Computed values

zinc-blende ZnS, Sn_{Zn}, chemical potentials referenced to the elemental phases
functional: HSE06
remark: not checked against measurements
formation energy with Fermi level in mid gap: 2.81 eV
most stable charge with Fermi level in mid gap: 1 e
formation energy with Fermi level at valence band top (charge +2): -0.50 eV
formation energy with Fermi level at valence band top (charge +1): 1.12 eV
formation energy with Fermi level at valence band top (charge 0): 2.97 eV

W:MgZnO2 (Pmc2₁) at [W] = 6.6×10²⁰ cm⁻³, i.e. 3.12% of the Mg sites, ordered alloy host, neutral dopants in a periodic supercell, lattice fixed at undoped r2SCAN values, Cs site, without spin-orbit coupling
functional: r2SCAN
remark: the same calculation in HSE06 missed its lab check; another form is close in energy, and other methods may prefer it
rise of the absorption edge (undoped host with as many electrons in rigid bands): 0.760 eV
optical effective mass (undoped host with as many electrons in rigid bands): 0.439 m_e
unscreened plasma energy (undoped host with as many electrons in rigid bands): 1.44 eV

elementary step SiH3Cl* → SiH3* + Cl* on Mo3Si(110) (Si termination) with N(CH3)2 pre-adsorbed at 3.7 per nm², 1.35 nm² surface supercell
functional: harmonic transition-state theory on optB88-vdW//rev-vdW-DF2
remark: the same calculation in rev-vdW-DF2 missed its lab check on clean surfaces' barriers; the layer rearranges into a higher form than its reference, and a lower one may exist; the search may have missed a lower arrangement of the layer
log10 of the backward rate constant in s⁻¹ (300 °C, per site at unit coverages): 10.4
log10 of the reaction probability per collision from the gas (300 °C, if the layer doesn't block it): 0.0

gas-phase oxidative addition Ir(C2H4)Cp + Cl2 → Ir(C2H4)CpCl2
functional: r2SCAN-D4 on a saddle from the learned potential OrbMol-v2
remark: not checked against measurements; DFT didn't confirm this saddle
transition-state electronic energy relative to the separated reactants (singlet path): -161.0 kJ/mol

β-ZrF4(100), ligand transfer F* + HBr → Br* + HF, which hands Br to a top Zr atom (originally bonded to 6 F), 1.54 nm² cell
functional: transition-state theory on r2SCAN+rVV10
remark: this method missed its lab check on barriers; a barrierless path may exist; the products lie above the transition state
log10 of the rate of crossing the barrier in s⁻¹ (from the gas at 1 Torr, per free site, 150 °C): 2.7
log10 of the rate of crossing the barrier in s⁻¹ (from the gas at 1 Torr, per free site, 250 °C): 2.6
log10 of the rate of crossing the barrier in s⁻¹ (from the gas at 1 Torr, per free site, 350 °C): 2.5
log10 of the rate constant of crossing the barrier in s⁻¹ (from the adsorbed state, 150 °C): 6.3
log10 of the rate constant of crossing the barrier in s⁻¹ (from the adsorbed state, 250 °C): 7.5
log10 of the rate constant of crossing the barrier in s⁻¹ (from the adsorbed state, 350 °C): 8.3

hydrogenated amorphous silicon carbide (SiC:H) with 42% H (modelled as Si40C44H60), reaction Si-H + H2S → Si-SH + H2 of one molecule with one Si-H bond, at one 1.49 Å bond picked for a low transition state, with the attacked Si bonded to 1 H and 3 C, and the leaving H to 1 Si
functional: r2SCAN+rVV10
remark: barely checked against measurements; the glass is a bond-switching model; probably about 0.2 eV too low, to judge by coupled cluster on molecules
transition-state energy (relative to the free gas and the empty glass): 1.46 eV
activation barrier (from the molecule's lowest state beside the bond): 1.48 eV

O vacancy near the (0001)-oriented 4H-SiC/Al2O3 interface, 2.9 Å into the amorphous Al2O3 from interface 1, the Si face, (0001), of 4H-SiC against Al2O3, total charge +1, reaction: H in the O vacancy → the vacancy + H on a nearby anion
functional: r2SCAN + transition-state theory with a kT/h prefactor
remark: one path at one site in one model; not checked against measurements
log10 of the zero-point-corrected forward rate per second (at 125 °C): -14.7
log10 of the zero-point-corrected forward rate per second (at 400 °C): -3.2
log10 of the zero-point-corrected reverse rate per second (at 125 °C): 1.8
log10 of the zero-point-corrected reverse rate per second (at 400 °C): 6.6

gaseous Ta(NtBu)(NEtMe), name: (tert-butylimido)(ethylmethylamido)tantalum
functional: G0W0@ωB97X-D3(BJ)//ωB97X-D3(BJ)
remark: not checked against measurements
binding energy of occupied level 19 (counted from the highest, with levels of like energy grouped): 22.1 eV
binding energy of occupied level 20 (counted from the highest, with levels of like energy grouped): 22.4 eV
binding energy of occupied level 21 (counted from the highest, with levels of like energy grouped): 24.2 eV
binding energy of occupied level 22 (counted from the highest, with levels of like energy grouped): 26.3 eV
binding energy of occupied level 23 (counted from the highest, with levels of like energy grouped): 27.7 eV

amorphous oxide of In and Zn in the atomic ratio 1:5, O atom (bonded to 1 In and 3 Zn at 1.94 to 2.11 Å), quenched structure 3, no defects
functional: HSE06 on r2SCAN geometries
remark: such values missed their lab check; a learned potential made the glass; the sign means little, as η is near 1
quadrupole coupling C_Q of ¹⁷O: -2.34 MHz

insertion IrCl3(g) + SiCl2(g) → Ir(SiCl3)Cl2(g)
functional: ωB97X-D3(BJ)
Ir-Cl distance (broken bond, in the product): 3.52 Å
Ir-Cl Mayer bond order (broken bond, in the product): 0.04
Ir-Si distance (new bond in the product): 2.30 Å
Ir-Si Mayer bond order (new bond in the product): 1.03
Si-Cl distance (new bond in the product): 2.03 Å
Si-Cl Mayer bond order (new bond in the product): 1.23

amorphous oxide with a metal composition of In:Ga:Zn = 3:1:1, O atom (bonded to 2 In and 1 Ga; 2.80 Å from the defect) at interstitial H (charge -1; as H on metal; nearest metals Zn at 1.6 Å, In at 2.0 Å, In at 2.7 Å, Ga at 3.1 Å and In at 3.4 Å)
functional: HSE06 on r2SCAN geometries
remark: such values missed their lab check; a learned potential made the glass; usually not the lowest form at this charge
quadrupole coupling C_Q of ¹⁷O: 5.33 MHz

H-covered AlN(000-1), reaction CH3(g) + H* → CH4(g) (abstraction by a radical) at a surface N atom, H atop 3 of 4 outermost atoms, 1.00 nm² lateral cell
functional: transition-state theory on r2SCAN+rVV10
remark: this method missed its lab check on barriers
log10 of the rate of crossing the barrier in s⁻¹ (from the gas at 1 Torr, per free site, 1100 °C): 3.4
log10 of the rate of crossing the barrier in s⁻¹ (from the gas at 1 Torr, per free site, 1350 °C): 3.7
log10 of the rate of crossing the barrier in s⁻¹ (from the gas at 1 Torr, per free site, 1600 °C): 3.9

intergranular diffusion of niobium along the Σ3(112)[1-10] symmetrical tilt boundary of bcc molybdenum
functional: PBEsol
remark: the same calculation in r2SCAN missed its lab check
energy of the substitutional Nb above the most stable state of Nb there: 0.00 eV
energy of the pair of substitutional Nb and a vacancy on Mo sites above the most stable state of Nb there: 2.54 eV

missing N atom near the interface of a Si3N4 film on GaN(1-100), molecular N2 reference state, Fermi level at Ev of GaN, site bonded to 3 Si lying 3.5 Å into amorphous Si3N4 from interface 2
functional: HISS
remark: one site in one model; not checked against measurements
formation energy (charge +1): 1.19 eV
formation energy (charge 0): 5.25 eV

bare (10-10) surface of wurtzite ZnO, reaction AlMe2* → AlMe* + Me* (further dissociation; following AlMe3 → AlMe2* + Me*; the grafted Al is bonded to two O and one Zn of the surface), surface cell area 1.34 nm²
functional: HSE06-D3(BJ)//r2SCAN+rVV10
remark: not checked against measurements
reaction energy: -0.06 eV

Si–O bond cleavage in Si(OH)2F-OSi(OH)3 (a cluster model of SiO2) by HF2⁻ in aqueous solution, 4 additional explicit water molecules, 1 M etchant, associative mechanism
functional: ωB97M-V/SMD//B3LYP-D4
remark: this method missed its lab check; the vibrations don't confirm a saddle
gas-phase electronic part of the Gibbs energy barrier at 25 °C: 25.4 kJ/mol
continuum solvation part of the Gibbs energy barrier at 25 °C: 8.6 kJ/mol
zero-point part of the Gibbs energy barrier at 25 °C: -1.2 kJ/mol
thermal enthalpy part of the Gibbs energy barrier at 25 °C: 1.3 kJ/mol
entropic (-TΔS) part of the Gibbs energy barrier at 25 °C: -1.7 kJ/mol

H_i close to the Si(001)–SiO2 boundary, d = 0.6 Å from interface 1 into a-SiO2, bonding: 2 Si (q = +1), 1 Si (q = -1)
functional: HSE06
remark: one site in one model; a metastable level; its rebonding leaves an atom further out short of a bond; its depth differs with its charge; this method missed its lab check; includes rebonding
vertical level above valence band of Si (charge 0 to +1): 0.00 eV
relaxation energy after the vertical transition (charge 0 to +1): 0.93 eV
mass-weighted displacement ΔQ between the charge states (+1/0): 8.3 amu^½ Å

amorphous oxide of Ga and Zn in the atomic ratio 1:1, Zn atom (with a share of the trapped electrons; neighbours O at 1.95, 2.09 and 2.14 Å; H at 2.18 Å; nearest metal Ga at 2.47 Å; 2.08 Å from the defect) at an O vacancy holding one H (charge -1; as H on metal; the missing O was bonded to 2 Ga and 1 Zn; nearest metals Ga at 1.9 Å, Zn at 2.1 Å, Ga at 2.6 Å, Zn at 3.0 Å and Zn at 3.1 Å)
functional: LAK on r2SCAN geometries
remark: such values missed their lab check; a learned potential made the glass; metals trap two of the electrons
quadrupole coupling C_Q of ⁶⁷Zn: 39.8 MHz
field-gradient asymmetry η: 0.68

gaseous NiBr, name: nickel monobromide
functional: G0W0@ωB97X-D3(BJ)//ωB97X-D3(BJ)
remark: not checked against measurements
binding energy of occupied level 13 (counted from the highest, with levels of like energy grouped): 22.6 eV

Ga vacancy with added 2 H near the interface of pseudomorphic Al0.25Ga0.75N on GaN(0001), 4.2 Å into the Al0.25Ga0.75N from interface 1, the Ga face, (0001), of GaN against Al0.25Ga0.75N
functional: HSE06
remark: one site in one model; not checked against measurements
binding energy (positive if bound) relative to 2 free H atoms (charge 0 before and after): 9.55 eV
binding energy (positive if bound) relative to 2 free H atoms (charge -1 before and after): 9.78 eV
binding energy (positive if bound) relative to 2 free H atoms (Fermi level at mid-gap of GaN): 9.78 eV
binding energy (positive if bound) relative to 2 free H atoms (Fermi level at the CBM of GaN): 7.30 eV

HZO (space group P21), Re_{Hf}, alloy with ordered site occupancies
functional: HSE06
emission width at 300 K (hole capture at charge 0): 0.73 eV

(110) surface of silicon with one F atop every top-layer Si atom, etch step (*Si)(*SiF)SiF2 + Cl(g) → (*Si)SiClF2 + *SiF• (Cl• breaking the Si-Si chain bond; once the site has reacted with 1 F2), surface unit cell of 1.25 nm²
functional: r2SCAN+rVV10
remark: not checked against measurements; without the halogen atom's spin-orbit coupling
reaction energy (from the separated reactants to the product): -1.88 eV

adsorbate-free RuO2(110), ordered monolayer of the phosphonic acid C8H19O3P (R-PO(OH)2 → RPO3H* + H*, R = octyl, H* on a surface anion), 5.1 molecules per square nanometre, with 2 in the computational cell
functional: BEEF-vdW on rev-vdW-DF2 geometries
remark: not checked against measurements; r2SCAN+rVV10's magnetism here may be an artefact; not every molecule is bonded to the surface; protons moved, so the layer isn't quite the equation's product; without spin, though the layer may be magnetic
reaction energy per molecule (from the uncoated surface and the gas, negative if favourable): -2.30 eV

(101)-oriented alpha-cristobalite SiO2 with 4.9 Q3 Si-OH surface sites per nm², band of the O-H stretch of weakly hydrogen-bonded OH bonded to Si (the higher in wavenumber of 2 such; one mode per cell) at the reacting site before the step Hf-O-H* + TiCl4 → Hf-O-TiCl3* + HCl (earlier: HfCl4 binds at O-H and loses Cl as HCl, then H2O replaces the grafted group's Cl with OH, releasing HCl (three times)), 1.6 nm² supercell
functional: PBEsol
remark: such values missed their lab check in r2SCAN+rVV10
harmonic wavenumber: 3617 cm-1

amorphous oxide of In and Ga in the atomic ratio 1:2, O atom (bonded to 2 In and 2 Ga at 1.93 to 2.32 Å) (the lower in coupling of 2 such), quenched structure 4, no defects
functional: HSE06 on r2SCAN geometries
remark: such values missed their lab check; a learned potential made the glass
quadrupole coupling C_Q of ¹⁷O: 2.05 MHz

bixbyite indium(III) oxide (space group Ia-3), As_{O}, total magnetic moment 0 μB for q = +3 and 1 μB for q = +2, metastable configuration at q = +3
functional: HISS
remark: it has rearranged away from the named sites; a lower electronic state was found; one charge is never the lowest (negative U); one vibration describes it poorly; from an extrapolated curve; such values missed their lab check
Huang Rhys factor (charge +2, from the geometry of charge +3): 54

amorphous oxide with a metal composition of In:Ga:Zn = 4:1:1, Zn atom (bonded to 4 O; 3.68 Å from the defect) at an O vacancy with one H 4.0 Å away (charge -1; as H on metal; the missing O was bonded to 4 In; the metals nearest to the vacant site are In at 1.7 Å, In at 1.9 Å, In at 2.0 Å, Zn at 3.7 Å and Ga at 3.8 Å)
functional: r2SCAN
remark: such values missed their lab check; a learned potential made the glass; metals trap two of the electrons, and in HSE06 such forms are almost never as stable as charge +1
quadrupole coupling C_Q of ⁶⁷Zn: -25.6 MHz
field-gradient asymmetry η: 0.26

reaction [Pt(C2O4)(H2O)2] + C2O4²⁻ ⇌ [Pt(C2O4)2]²⁻ + 2 H2O in aqueous solution, ligand, in any protonation state: oxalate
functional: ωB97M-V/C-PCM//B3LYP-D4 with no outer waters
remark: the same calculation in ωB97M-V/SMD missed its lab check
log10 of the binding constant at 25 °C: 25.5

adsorbed SiH on the (100) surface of iridium, 1.19 nm² surface supercell
functional: RPBE//rev-vdW-DF2
remark: a forced packing, past saturation
mean formation energy per adsorbate (14.3 per nm², against SiH4(g) and H2(g)): -1.19 eV

the fcc Ir(111) / one sheet of h-BN / fcc Ir(111) junction, listed from the bottom up, matched at 13:16:13 surface cells, strained by up to 1.2%, each crystal's close-packed rows turned from the last one's by 14° then 14°, the two leads twinned, taking the sheet's zigzag rows
functional: r2SCAN+rVV10
remark: the same calculation in r2SCAN missed its lab check; an idealized interface
work of adhesion (between the lower Ir and the h-BN): 0.63 J/m²

Al-doped ZnTe (F-43m, 6.25% of Zn sites substituted, 1.1×10²¹ cm⁻³), regular array of uncharged dopant atoms, r2SCAN+rVV10-optimized cell of the undoped host, spin-orbit effects omitted
functional: HSE06 on r2SCAN geometries
remark: not checked against measurements; the sampled k-points may miss some valleys
Fermi level above the conduction band edge (undoped host with as many electrons in jellium): 0.724 eV

Rh(cod)* + O* ⟶ Rh(cyclo[CCH2CH2CHCHCH2CH2CH])* + OH* over rhodium(100), cod: 1,5-cyclooctadiene
functional: optB88-vdW//rev-vdW-DF2
remark: the same calculation in rev-vdW-DF2 missed its lab check
activation barrier from the separately adsorbed reactants: 0.85 eV